* gas-phase dissociative ionization e⁻ + Hacac → CH3C(CH)OH + CH3CO⁺ + 2 e⁻, parent molecule: acetylacetone (enol): r2SCAN-D4//ωB97X-D3(BJ) 0 K thermochemical threshold energy 11.67 eV